{"formula": "strontium copper antimonide SrCu4Sb4", "sg": "I4/m, #87", "xc": "PET-OMAD-S (machine-learned potential)", "softest optical mode frequency at q = 0 (negative if unstable) [cm-1]": 58.86}
{"formula": "Cs2UO2Br4 (cesium uranyl bromide)", "sg": "C2/m, #12", "xc": "GGA-PBEsol", "softest optical mode frequency at q = 0 (negative if unstable) [cm-1]": 31.05, "average high-frequency dielectric constant": 3.301, "zero-frequency electronic refractive index (directional average)": 1.817}
{"formula": "intermetallic RuIr4Ni", "sg": "Amm2, #38", "xc": "SevenNet-l3i5 (machine-learned potential)", "softest optical mode frequency at q = 0 (negative if unstable) [cm-1]": 65.74}
{"formula": "ordered Hg0.8Zn0.2Se0.2Te0.8", "sg": "Cm, #8", "xc": "r2SCAN meta-GGA", "softest optical mode frequency at q = 0 (negative if unstable) [cm-1]": 17.93}
{"formula": "Au3Cd2AsO6", "sg": "C2/m, #12", "xc": "MACE-MPA-0 (machine-learned potential)", "softest optical mode frequency at q = 0 (negative if unstable) [cm-1]": 19.66}
{"formula": "PbZn2STe2", "sg": "Imm2, #44", "xc": "PET-OMat-S (machine-learned potential)", "softest optical mode frequency at q = 0 (negative if unstable) [cm-1]": 33.34}
{"formula": "intermetallic Mn2Pd3Ni3", "sg": "Pmmm, #47", "xc": "GGA-PBEsol", "softest optical mode frequency at q = 0 (negative if unstable) [cm-1]": 125.3}
{"formula": "XeF2 (xenon difluoride)", "sg": "I4/mmm, #139", "case": "at 4 GPa", "xc": "r2SCAN+D3(BJ)", "softest optical mode frequency at q = 0 (negative if unstable) [cm-1]": 167.3}
{"formula": "Cu5AuAgIn5", "sg": "Cm", "xc": "SevenNet-l3i5 (machine-learned potential)", "softest optical mode frequency at q = 0 (negative if unstable) [cm-1]": 28.65}
{"formula": "VRhCoIr", "sg": "Pmmm", "xc": "GGA-PBEsol", "softest optical mode frequency at q = 0 (negative if unstable) [cm-1]": 133.9}
{"formula": "Ba2Pt4CuGe3", "sg": "P-4m2", "xc": "PET-MAD-S 1.6 (machine-learned potential)", "softest optical mode frequency at q = 0 (negative if unstable) [cm-1]": 32.90}
{"formula": "Mg2CuInS4", "sg": "I-42m", "xc": "MACE-MPA-0 (machine-learned potential)", "softest optical mode frequency at q = 0 (negative if unstable) [cm-1]": 77.24}
{"formula": "Ga3Cu3SeS5", "sg": "P31m, #157", "xc": "PET-OMat-S (machine-learned potential)", "softest optical mode frequency at q = 0 (negative if unstable) [cm-1]": 30.16}
{"formula": "ordered K0.5Li0.5NbSe3", "sg": "R3, #146", "xc": "SevenNet-0 (machine-learned potential)", "softest optical mode frequency at q = 0 (negative if unstable) [cm-1]": 33.86}
{"formula": "C4H7I2NS2", "sg": "Cc, #9", "case": "at 10 GPa", "xc": "MACE-MPA-0+D3(BJ) (machine-learned potential)", "softest optical mode frequency at q = 0 (negative if unstable) [cm-1]": 50.57}
{"formula": "LaGaAsBi", "sg": "C2221", "xc": "PET-MAD-S 1.6 (machine-learned potential)", "softest optical mode frequency at q = 0 (negative if unstable) [cm-1]": 37.13}
{"formula": "magnesium thallium selenide MgTl2Se4", "sg": "P-42m, #111", "xc": "GGA-PBEsol", "softest optical mode frequency at q = 0 (negative if unstable) [cm-1]": 34.97}
{"formula": "Cd2Sn2STe3", "sg": "P4/mmm", "xc": "PET-OMAD-S (machine-learned potential)", "softest optical mode frequency at q = 0 (negative if unstable) [cm-1]": -92.67}
{"formula": "calcium lead molybdenum oxide CaPbMo2O8", "sg": "I-4, #82", "xc": "SevenNet-l3i5 (machine-learned potential)", "softest optical mode frequency at q = 0 (negative if unstable) [cm-1]": 70.94}
{"formula": "barium copper silicide BaCu3Si", "sg": "P4/nmm, #129", "xc": "SevenNet-0 (machine-learned potential)", "softest optical mode frequency at q = 0 (negative if unstable) [cm-1]": 41.36}
{"formula": "C10H6O6", "sg": "C2/c, #15", "case": "at 4.5 GPa", "xc": "rVV10", "softest optical mode frequency at q = 0 (negative if unstable) [cm-1]": 77.96}
{"formula": "hafnium scandium copper silicide HfScCu2Si2", "sg": "P21/m, #11", "xc": "PET-OMAD-S (machine-learned potential)", "softest optical mode frequency at q = 0 (negative if unstable) [cm-1]": 70.75}
{"formula": "Mg2HgSe2Te", "sg": "Cmc21, #36", "xc": "PET-MAD-S 1.6 (machine-learned potential)", "softest optical mode frequency at q = 0 (negative if unstable) [cm-1]": 30.03}
{"formula": "strontium tin fluoride SrSnF6", "sg": "R-3, #148", "xc": "PET-MAD-S 1.6 (machine-learned potential)", "remark": "doubtful: it relaxed to a cell whose proportions differ from the given one's by over 8%", "softest optical mode frequency at q = 0 (negative if unstable) [cm-1]": 77.71}
{"formula": "intermetallic TiZnAl", "sg": "P63/mmc, #194", "xc": "HSE06 hybrid DFT", "softest optical mode frequency at q = 0 (negative if unstable) [cm-1]": 97.20}
{"formula": "IrAlF6", "sg": "R-3", "xc": "SevenNet-0 (machine-learned potential)", "softest optical mode frequency at q = 0 (negative if unstable) [cm-1]": 136.6}
{"formula": "Sr2YO3F", "sg": "P4/nmm, #129", "xc": "SevenNet-0+D3(BJ) (machine-learned potential)", "softest optical mode frequency at q = 0 (negative if unstable) [cm-1]": -116.2}
{"formula": "copper molybdenum selenide Cu2MoSe4", "sg": "I-42m, #121", "xc": "DFT-LDA", "softest optical mode frequency at q = 0 (negative if unstable) [cm-1]": 77.00}
{"formula": "lithium aluminum tungsten oxide LiAlW2O8", "sg": "P-3m1, #164", "xc": "GGA-PBEsol", "softest optical mode frequency at q = 0 (negative if unstable) [cm-1]": -30.27, "average high-frequency dielectric constant": 3.423, "threshold energy for strong absorption (10 per micrometer) [eV]": 4.651, "reflectance (589 nm) [%]": 13.24, "real refractive index (589 nm)": 2.144, "Im(ñ) at 589 nm": 0.000}
{"formula": "SrTeWO6", "sg": "P3", "xc": "PET-OMat-S (machine-learned potential)", "softest optical mode frequency at q = 0 (negative if unstable) [cm-1]": 101.4}
{"formula": "intermetallic TiNi4Ga3", "sg": "I4/mmm, #139", "xc": "MACE-MPA-0 (machine-learned potential)", "softest optical mode frequency at q = 0 (negative if unstable) [cm-1]": 90.98}
{"formula": "TiMo3Si2C6", "sg": "P3m1, #156", "xc": "MACE-MPA-0 (machine-learned potential)", "softest optical mode frequency at q = 0 (negative if unstable) [cm-1]": -125.3}